Computed values

crystal	space group	system	method	remark	result
low-cristobalite SiO2(101) (single-silanol coverage: 4.9 nm⁻²)	-	band of the O-H stretch of weakly hydrogen-bonded OH bonded to Si (one mode per cell) at the reacting site before the step Hf-O-H* + ZnEt2 → Hf-O-ZnEt* + C2H6 (earlier: HfCl4 binds at O-H and loses Cl as HCl, then H2O replaces the grafted group's Cl with OH, releasing HCl (three times)), simulation cell of 1.6 nm²	r2SCAN+rVV10	not checked against measurements	infrared intensity (per cell, field normal to the surface) 4.0 km/mol
p(2×2)-O/Ir(111) (0.25 ML, fcc hollow)	-	O atom (bonded to Mo, and to Ir of the surface) of intact adsorbed MoOCl4, adsorbate coverage of 0.98 per nm²	r2SCAN ΔSCF on r2SCAN+rVV10 geometries	not checked against measurements; at best metastable, as a reacted form is lower	core-level O 1s binding-energy shift (relative to O bonded to Mo in gaseous MoOCl4, after adding the adsorbate-free surface's work function) -3.13 eV; initial-state part of the O 1s shift (relative to O bonded to Mo in gaseous MoOCl4, after adding the adsorbate-free surface's work function) -0.40 eV; final-state (screening) part of the O 1s shift (relative to O bonded to Mo in gaseous MoOCl4, after adding the adsorbate-free surface's work function) -2.73 eV
Si2 Zr1	Cmcm	molybdenum dopant on a silicon site (MoSi), most stable of the symmetry-inequivalent sites, chemical-potential limits from the pure elements or the onset of spontaneous vacancies, other compounds neglected	RPBE on r2SCAN geometries	not checked against measurements	solution energy (Zr-rich, Mo from bulk Mo) 0.95 eV; solution energy (Si-rich, Mo from bulk Mo) 1.78 eV
gas-phase reaction Mg(hmds)2 → Mg(hmds) + hmds	-	hmds: bis(trimethylsilyl)amido	a collision-limit estimate on ωB97M-V//PBE0-D3(BJ)	not checked against measurements	log10 of an upper bound on the high-pressure rate constant in s⁻¹ (200 °C) -26.4; log10 of an upper bound on the high-pressure rate constant in s⁻¹ (300 °C) -18.2; log10 of an upper bound on the high-pressure rate constant in s⁻¹ (400 °C) -12.4
an As vacancy near the interface of pseudomorphic Al0.25Ga0.75As on GaAs(001)	-	3.5 Å into the GaAs from interface 1, at a site bonded to 4 Ga	TASK	one site in one model; the defect moves or rebonds away from this site; not converged with the cell's size; the same calculation in HSE06 missed its lab check	transition level above valence band of GaAs (-1/-3) 0.79 eV
reaction Ni(CH2CHCH2)Cp(g) + 7/2 AlH3(N(CH3)3)(g) → NiAl3(s) + 1/2 AlCp(g) + 1/2 CpH(g) + 7/2 N(CH3)3(g) + C2H4(g) + 7/2 H2(g) + CH4(g)	-	-	CCSD(T) with measured sublimation enthalpies and rev-vdW-DF2's formation energy of the solid	-	reaction enthalpy at 298 K -1.83 eV
gaseous Ir(SiH3)	-	name: (silyl)iridium	G0W0@ωB97X-D3(BJ)//ωB97X-D3(BJ)	not checked against measurements	binding energy of occupied level 1 (counted from the highest, with levels of like energy grouped) 8.4 eV; binding energy of occupied level 2 (counted from the highest, with levels of like energy grouped) 8.7 eV; binding energy of occupied level 3 (counted from the highest, with levels of like energy grouped) 9.4 eV; binding energy of occupied level 4 (counted from the highest, with levels of like energy grouped) 9.4 eV; binding energy of occupied level 5 (counted from the highest, with levels of like energy grouped) 9.6 eV; binding energy of occupied level 6 (counted from the highest, with levels of like energy grouped) 10.3 eV
diamond cubic Si	Fd-3m	Se on Si's site next to interstitial F, charge 0, spin 1/2, about Cs symmetry, nucleus: Si with 4 Si at 2.34 to 2.36 Å, 5.79 Å from the atom with the most spin, mean of 2 alike	PBEsol on HSE06 geometries	probably depends on the cell's size; sensitive to the k-mesh; the isotropic part lacks core polarization	isotropic ²⁹Si hyperfine coupling a -15.9 MHz; axial ²⁹Si hyperfine coupling b (A∥ = a + 2b) -0.19 MHz